## cleavage of the InH2(OH2)–H bond in gas-phase InH3(OH2)
ωB97M-V//ωB97X-D3(BJ) results
remark: not checked against measurements
bond strength (BDE, 0 K): 3.14 eV

## amorphous indium-gallium oxide (1:1 In:Ga), O atom (bonded to 2 In and 2 Ga; 2.68 Å from the defect) at interstitial H (charge -1; as H on metal; nearest metals In at 1.8 Å, Ga at 2.3 Å, Ga at 2.9 Å, In at 3.0 Å and Ga at 3.2 Å)
DFT (r2SCAN) results
remark: such values missed their lab check; a learned potential made the glass; usually not the lowest form at this charge
C_Q (e²qQ/h) of ¹⁷O: 3.25 MHz
EFG asymmetry parameter η: 0.38